Calculated properties

With r²SCAN, we obtain for an O atom (bonded to 2 In and 1 Ga; to 2 In and 2 Ga without the defect; 3.73 Å from the defect) at an O vacancy holding two H (charge +2; as one H on metal and a hydroxyl; the missing O was bonded to 2 In, 1 Ga and 1 Zn; nearest metals In at 2.0 Å, Zn at 2.1 Å, Ga at 2.3 Å, In at 2.8 Å and Zn at 3.2 Å) in InGaZnO<sub>4</sub> in the amorphous state (remark: such values missed their lab check; a learned potential made the glass) a nuclear quadrupole coupling constant C_Q of ¹⁷O of 3.06 MHz and an asymmetry η<sub>Q</sub> of the quadrupole coupling tensor of 0.40. Calculations on an O atom (bonded to 2 In and 2 Ga; 3.32 Å from the defect) at an O vacancy (charge 0; the missing O was bonded to 2 In and 1 Ga; nearest metals Ga at 1.6 Å, In at 1.9 Å, In at 2.4 Å, Ga at 3.0 Å and Ga at 3.4 Å) in amorphous indium gallium oxide with an atomic In:Ga ratio of 1:2 with r²SCAN (remark: such values missed their lab check; a learned potential made the glass) yield a nuclear quadrupole coupling constant C_Q of ¹⁷O of 2.41 MHz and an asymmetry η<sub>Q</sub> of the quadrupole coupling tensor of 0.76. Calculations on an O atom (bonded to 3 Ga; 2.65 Å from the defect) at an O vacancy holding one H (charge +1; as H on metal; the missing O was bonded to 3 Ga; nearest metals Ga at 1.9 Å, Ga at 2.1 Å, Ga at 2.3 Å, In at 3.0 Å and Ga at 3.4 Å) in amorphous In-Ga oxide (In:Ga = 1:5) with HSE06 on r²SCAN geometries (remark: such values missed their lab check; a learned potential made the glass) yield a nuclear quadrupole coupling constant C_Q of ¹⁷O of 5.69 MHz. Calculations on an O atom (bonded to 1 In and 3 Zn; 3.94 Å from the defect) at interstitial H (charge +1; as a hydroxyl; nearest metals Zn at 2.5 Å, In at 2.6 Å, In at 2.7 Å, In at 2.9 Å and In at 3.2 Å) in In-Ga-Zn oxide (amorphous, 2:1:1 metal atomic ratio) with r²SCAN (remark: such values missed their lab check; a learned potential made the glass) yield a nuclear quadrupole coupling constant C_Q of ¹⁷O of -2.49 MHz and an asymmetry η<sub>Q</sub> of the quadrupole coupling tensor of 0.27. Calculations on an O atom (bonded to 1 In, 2 Ga and 1 Zn; 3.35 Å from the defect) at interstitial H (charge +1; as a hydroxyl; nearest metals In at 2.6 Å, Ga at 2.6 Å, In at 2.7 Å, Ga at 2.7 Å and Ga at 3.0 Å) in In-Ga-Zn oxide (amorphous, 2:2:1 metal atomic ratio) with r²SCAN (remark: such values missed their lab check; a learned potential made the glass) yield a nuclear quadrupole coupling constant C_Q of ¹⁷O of 3.92 MHz and an asymmetry η<sub>Q</sub> of the quadrupole coupling tensor of 0.83. With r²SCAN, we obtain for an O atom (bonded to 3 In and 2 Zn; 3.03 Å from the defect) at an O vacancy (charge 0; the missing O was bonded to 3 In and 1 Zn; nearest metals In at 2.0 Å, In at 2.0 Å, In at 2.7 Å, Zn at 2.7 Å and Zn at 2.9 Å) in amorphous indium zinc oxide with an atomic In:Zn ratio of 1:3 (remark: such values missed their lab check; a learned potential made the glass; it may ionize in a larger cell) a nuclear quadrupole coupling constant C_Q of ¹⁷O of 1.69 MHz and an asymmetry η<sub>Q</sub> of the quadrupole coupling tensor of 0.70. Calculations on an O atom (bonded to 1 In, 1 Ga and 2 Zn; 3.56 Å from the defect) at an O vacancy holding one H (charge +1; as H on metal; the missing O was bonded to 2 In and 2 Ga; nearest metals Ga at 1.8 Å, Ga at 2.1 Å, In at 2.5 Å, In at 2.5 Å and Zn at 3.2 Å) in amorphous In-Ga-Zn oxide (In:Ga:Zn = 4:2:3) with r²SCAN (remark: such values missed their lab check; a learned potential made the glass) yield a nuclear quadrupole coupling constant C_Q of ¹⁷O of -2.37 MHz and an asymmetry η<sub>Q</sub> of the quadrupole coupling tensor of 0.67. Calculations on an O atom (bonded to 4 In; 3.25 Å from the defect) at interstitial H (charge -1; as a hydroxyl; nearest metals In at 2.6 Å, In at 2.6 Å, In at 2.8 Å, In at 2.9 Å and In at 3.0 Å) in In-Ga-Zn oxide (amorphous, 10:1:1 metal atomic ratio) with r²SCAN (remark: such values missed their lab check; a learned potential made the glass; it may ionize in a larger cell; metals trap two of the electrons, and in HSE06 such forms are almost never as stable as charge +1; includes a lasting rearrangement of the glass) yield a nuclear quadrupole coupling constant C_Q of ¹⁷O of -1.52 MHz and an asymmetry η<sub>Q</sub> of the quadrupole coupling tensor of 0.86. With r²SCAN, we obtain for an O atom (bonded to 1 In and 2 Zn; to 1 In and 3 Zn without the defect; 3.51 Å from the defect) at interstitial H (charge +1; as a hydroxyl; nearest metals Zn at 2.5 Å, In at 2.6 Å, Ga at 2.7 Å, In at 2.8 Å and Zn at 2.9 Å) in In-Ga-Zn oxide (amorphous, 1:1:4 metal atomic ratio) (remark: such values missed their lab check; a learned potential made the glass) a nuclear quadrupole coupling constant C_Q of ¹⁷O of 3.43 MHz and an asymmetry η<sub>Q</sub> of the quadrupole coupling tensor of 0.36. With HSE06 on r²SCAN geometries, we obtain for an O atom (bonded to 2 In and 1 Ga; 3.79 Å from the defect) at interstitial H (charge -1; as a hydroxyl; nearest metals Ga at 2.4 Å, Ga at 2.4 Å, In at 2.6 Å, In at 2.6 Å and Ga at 3.0 Å) in In-Ga-Zn oxide (amorphous, 1:3:2 metal atomic ratio) (remark: such values missed their lab check; a learned potential made the glass; it may ionize in a larger cell; metals trap two of the electrons, and in HSE06 such forms are almost never as stable as charge +1) a nuclear quadrupole coupling constant C_Q of ¹⁷O of 4.57 MHz. Calculations on an O atom (bonded to 3 Ga; to 4 Ga without the defect; 2.36 Å from the defect) at an O vacancy holding one H (charge -1; as H on metal; the missing O was bonded to 3 Ga; nearest metals Ga at 1.3 Å, Ga at 2.0 Å, Ga at 2.4 Å, Ga at 3.0 Å and Ga at 3.5 Å) in amorphous gallium zinc oxide with an atomic Ga:Zn ratio of 5:1 with HSE06 on r²SCAN geometries (remark: such values missed their lab check; a learned potential made the glass; metals trap two of the electrons, and in HSE06 such forms are almost never as stable as charge +1) yield a nuclear quadrupole coupling constant C_Q of ¹⁷O of 4.87 MHz. With HSE06 on r²SCAN geometries, we obtain for an O atom (bonded to 3 In; 2.68 Å from the defect) at an O vacancy holding one H (charge -1; as H on metal; the missing O was bonded to 2 In and 1 Ga; nearest metals In at 1.8 Å, In at 2.1 Å, Ga at 2.1 Å, In at 3.7 Å and Ga at 3.7 Å) in amorphous indium gallium oxide with an atomic In:Ga ratio of 1:1 (remark: such values missed their lab check; a learned potential made the glass; metals trap two of the electrons, and in HSE06 such forms are almost never as stable as charge +1) a nuclear quadrupole coupling constant C_Q of ¹⁷O of 4.32 MHz.